MACE-MPA-0 (machine-learned potential) run on Ca₂CoNiO₂ in I-42m finished: G_VRH = 35.36 GPa, Young's modulus (Voigt–Reuss–Hill average) = 92.26 GPa, maximum zone-centre phonon frequency ω_max of the modelled cell = 632.7 1/cm, ΔE_mix vs. P42/mmc CaNiO and P42/mmc CaCoO = -10.98 meV/atom, isotropic Poisson ratio (VRH) = 0.305, polycrystalline longitudinal sound velocity = 5.627 km s⁻¹
MACE-MPA-0 (machine-learned potential) run on Ti₂TaC₂N in P-3m1 finished: G_VRH = 190.2 GPa, Young's modulus (Voigt–Reuss–Hill average) = 472.5 GPa, C11 = 578.7 GPa, C12 = 185.3 GPa, C13 = 177.5 GPa, C33 = 511.9 GPa
DFT (PBEsol) run on Rb₂LiIrH₆ in P-3m1 finished: G_VRH = 10.04 GPa, Young's modulus (Voigt–Reuss–Hill average) = 25.09 GPa, C11 = 36.65 GPa, C12 = 12.01 GPa, C13 = -2.53 GPa
PET-OMat-S (machine-learned potential) run on CaNiPd₃Ga₆ in P-6m2 finished: G_VRH = 23.78 GPa, Young's modulus (Voigt–Reuss–Hill average) = 65.96 GPa, C11 = 121.0 GPa, C12 = 82.74 GPa, C13 = 87.25 GPa, C33 = 116.4 GPa
Stillinger-Weber (force field) run on Hg2Zn2S3Te in P3m1 finished: G_VRH = 25.34 GPa, Young's modulus (Voigt–Reuss–Hill average) = 69.17 GPa, C11 = 127.6 GPa, C12 = 71.81 GPa, C13 = 64.78 GPa, C33 = 113.3 GPa
GFN1-xTB (tight binding) run on InGa6P7 in R3 finished: G_VRH = 37.76 GPa, Young's modulus (Voigt–Reuss–Hill average) = 96.24 GPa, C11 = 127.8 GPa, C12 = 46.20 GPa, C13 = 39.15 GPa, C33 = 135.8 GPa
rVV10 run on La₂HFCl₄ in C2/m finished: G_VRH = 17.00 GPa, Young's modulus (Voigt–Reuss–Hill average) = 43.22 GPa, maximum zone-centre phonon frequency ω_max of the modelled cell = 1101 1/cm, ΔE_mix vs. P63/mmc LaHCl₂ and P63/mmc LaFCl₂ = 2.631 meV/atom, isotropic Poisson ratio (VRH) = 0.271
MEAM (force field) run on Pt₄Cu in I4/m finished: G_VRH = 55.23 GPa, Young's modulus (Voigt–Reuss–Hill average) = 154.2 GPa, C11 = 309.9 GPa, C12 = 211.5 GPa, C13 = 223.9 GPa, C33 = 293.4 GPa
DFT (PBEsol) run on Rb₂OsO₄ in I-42m finished: G_VRH = 3.45 GPa, Young's modulus (Voigt–Reuss–Hill average) = 9.64 GPa, C11 = 28.82 GPa, C12 = 12.26 GPa, C13 = 11.10 GPa, C33 = 19.55 GPa
WC run on PbSn3Te4 in Cmmm finished: G_VRH = 30.25 GPa, Young's modulus (Voigt–Reuss–Hill average) = 75.57 GPa, isotropic Poisson ratio (VRH) = 0.249, polycrystalline longitudinal sound velocity = 3.614 km s⁻¹, v_t (polycrystal) = 2.090 km s⁻¹, θ_D from the mean sound velocity = 217.1 K
SevenNet-0 (machine-learned potential) run on Ta₄Co₅ in I4/mmm finished: G_VRH = 56.07 GPa, Young's modulus (Voigt–Reuss–Hill average) = 155.8 GPa, C11 = 322.8 GPa, C12 = 175.5 GPa, C13 = 209.7 GPa, C33 = 271.1 GPa
PET-OMat-S (machine-learned potential) run on MoAl₃Cu₂ in Imm2 finished: G_VRH = 55.56 GPa, Young's modulus (Voigt–Reuss–Hill average) = 146.1 GPa, maximum zone-centre phonon frequency ω_max of the modelled cell = 363.2 1/cm, isotropic Poisson ratio (VRH) = 0.315, polycrystalline longitudinal sound velocity = 5.877 km s⁻¹, v_t (polycrystal) = 3.054 km s⁻¹
PET-OMat-S (machine-learned potential) run on In₃B₂PAs₄ in Imm2 finished: G_VRH = 27.96 GPa, Young's modulus (Voigt–Reuss–Hill average) = 74.03 GPa, isotropic Poisson ratio (VRH) = 0.324, empirical Vickers hardness estimate = 4.221 GPa, polycrystalline longitudinal sound velocity = 4.508 km s⁻¹, v_t (polycrystal) = 2.300 km s⁻¹
MEAM (force field) run on Fe₃Co₂Ni₂ in R3m finished: G_VRH = 69.59 GPa, Young's modulus (Voigt–Reuss–Hill average) = 186.6 GPa, C11 = 307.0 GPa, C12 = 143.8 GPa, C13 = 131.5 GPa, C33 = 327.6 GPa
PET-OMAD-S (machine-learned potential) run on WSi₃O₈ in Immm finished: G_VRH = 160.5 GPa, Young's modulus (Voigt–Reuss–Hill average) = 403.3 GPa, maximum zone-centre phonon frequency ω_max of the modelled cell = 909.1 1/cm, isotropic Poisson ratio (VRH) = 0.256, polycrystalline longitudinal sound velocity = 8.859 km s⁻¹, v_t (polycrystal) = 5.071 km s⁻¹
PET-OMat-S (machine-learned potential) run on Mg2PbGe3Sn2Se8 in C2/m finished: G_VRH = 28.41 GPa, Young's modulus (Voigt–Reuss–Hill average) = 72.28 GPa, maximum zone-centre phonon frequency ω_max of the modelled cell = 204.1 1/cm, isotropic Poisson ratio (VRH) = 0.272, polycrystalline longitudinal sound velocity = 4.005 km s⁻¹, v_t (polycrystal) = 2.241 km s⁻¹
PET-OMat-S (machine-learned potential) run on Ta₂Co₃Cu₃ in Cm finished: G_VRH = 77.35 GPa, Young's modulus (Voigt–Reuss–Hill average) = 205.2 GPa, isotropic Poisson ratio (VRH) = 0.327, polycrystalline longitudinal sound velocity = 5.017 km s⁻¹, v_t (polycrystal) = 2.546 km s⁻¹, θ_D from the mean sound velocity = 364.3 K
DFT (PBEsol) run on Ta2RuPdSn2 in I-42d finished: G_VRH = 68.78 GPa, Young's modulus (Voigt–Reuss–Hill average) = 182.2 GPa, C11 = 252.7 GPa, C12 = 131.8 GPa, C13 = 132.5 GPa, C33 = 256.1 GPa
HSE06 hybrid DFT run on Li6Ac2AsP3 in Cm finished: G_VRH = 42.10 GPa, Young's modulus (Voigt–Reuss–Hill average) = 100.8 GPa, ΔE_mix vs. P-3m1 Li₃AcP₂ and P-3m1 Li₃AcAs₂ = 2.236 meV/atom, isotropic Poisson ratio (VRH) = 0.197, polycrystalline longitudinal sound velocity = 4.831 km s⁻¹, v_t (polycrystal) = 2.968 km s⁻¹
SevenNet-l3i5 (machine-learned potential) run on Sr₂SbAsO₆ in C2/m finished: G_VRH = 49.87 GPa, Young's modulus (Voigt–Reuss–Hill average) = 132.9 GPa, maximum zone-centre phonon frequency ω_max of the modelled cell = 601.3 1/cm, isotropic Poisson ratio (VRH) = 0.333, polycrystalline longitudinal sound velocity = 5.931 km s⁻¹, v_t (polycrystal) = 2.971 km s⁻¹
PET-MAD-S 1.6 (machine-learned potential) run on YSc2In2N5 in R3m finished: G_VRH = 118.9 GPa, Young's modulus (Voigt–Reuss–Hill average) = 292.3 GPa, C11 = 355.1 GPa, C12 = 101.3 GPa, C13 = 85.75 GPa, C33 = 363.6 GPa
PET-OMat-S (machine-learned potential) run on NbVAu in Cmmm finished: G_VRH = 46.31 GPa, Young's modulus (Voigt–Reuss–Hill average) = 127.4 GPa, maximum zone-centre phonon frequency ω_max of the modelled cell = 246.6 1/cm, ΔE_mix vs. Fmmm Nb₂Au and Fmmm V₂Au = 17.84 meV/atom, isotropic Poisson ratio (VRH) = 0.376, polycrystalline longitudinal sound velocity = 4.501 km s⁻¹
PET-OMAD-S (machine-learned potential) run on LaAuAl₅Ga in P4mm finished: G_VRH = 30.43 GPa, Young's modulus (Voigt–Reuss–Hill average) = 80.77 GPa, maximum zone-centre phonon frequency ω_max of the modelled cell = 368.4 1/cm, ΔE_mix vs. P4/mmm LaAuGa₆ and P4/mmm LaAuAl₆ = -55.75 meV/atom, isotropic Poisson ratio (VRH) = 0.327, polycrystalline longitudinal sound velocity = 4.516 km s⁻¹
MACE-MPA-0 (machine-learned potential) run on ordered In₁.₅Ga₀.₅Al₂NP₃ in Cm finished: G_VRH = 34.37 GPa, Young's modulus (Voigt–Reuss–Hill average) = 90.38 GPa, maximum zone-centre phonon frequency ω_max of the modelled cell = 525.0 1/cm, ΔE_mix vs. P3m1 In₂Al₂NP₃ and P3m1 Ga₂Al₂NP₃ = 22.52 meV/atom, isotropic Poisson ratio (VRH) = 0.315, empirical Vickers hardness estimate = 5.190 GPa